Q: What does r2SCAN give for an In atom (bonded to 5 O; 3.96 Å from the defect) at interstitial H (charge -1; as a hydroxyl; nearest metals In at 2.5 Å, In at 2.7 Å, In at 2.8 Å, In at 3.2 Å and In at 3.3 Å) in amorphous In-Ga-Zn oxide (In:Ga:Zn = 4:1:1) (remark: such values missed their lab check, which had only other elements; a learned potential made the glass; metals trap two of the electrons, and in HSE06 such forms are almost never as stable as charge +1; includes a lasting rearrangement of the glass)?
A: The quadrupole coupling C_Q of ¹¹⁵In is -309 MHz and the field-gradient asymmetry η is 0.77.

Task: estimate the r2SCAN result for an In atom (bonded to 5 O and 1 H; to 6 O without the defect; 2.07 Å from the defect) at an O vacancy holding one H (charge +1; as H on metal; the missing O was bonded to 1 In, 2 Ga and 1 Zn; nearest metals Ga at 1.8 Å, Zn at 2.2 Å, In at 2.4 Å, Ga at 3.1 Å and Zn at 3.5 Å) in amorphous InGaZnO_x (In/Ga/Zn molar ratio 2/3/1) (remark: such values missed their lab check, which had only other elements; a learned potential made the glass; includes a lasting rearrangement of the glass).
Answer: quadrupole coupling C_Q of ¹¹⁵In 212 MHz and field-gradient asymmetry η 0.60